## gas-phase reaction CH3C(O)OH + cyclo[OSiH2OSiH2OSiH2] → CH3C(O)OSiH2OSiH2OSiH2OH, second reactant: a molecular model of a siloxane ring of three Si; surface modeled: silica
transition-state theory with Eckart tunneling on PW6B95-D3(BJ)//ωB97X-D3(BJ) results
remark: not checked against measurements
common logarithm of the high-pressure limiting rate coefficient in cm³ molecule⁻¹ s⁻¹ at 100 °C: -22.9
common logarithm of the high-pressure limiting rate coefficient in cm³ molecule⁻¹ s⁻¹ at 200 °C: -21.2
common logarithm of the high-pressure limiting rate coefficient in cm³ molecule⁻¹ s⁻¹ at 300 °C: -20.0
common logarithm of the high-pressure limiting rate coefficient in cm³ molecule⁻¹ s⁻¹ at 400 °C: -19.2